Computed values

a-InGaZnO4 at a low density of 5.53 g/cm³, O atom (bonded to 3 In and 1 Zn at 1.93 to 2.47 Å), pristine, quenched model 6 / HSE06 on r²SCAN geometries (remark: such values missed their lab check; a learned potential made the glass; the sign means little, as η is near 1) / oxygen-17 quadrupolar coupling C_Q 2.07 MHz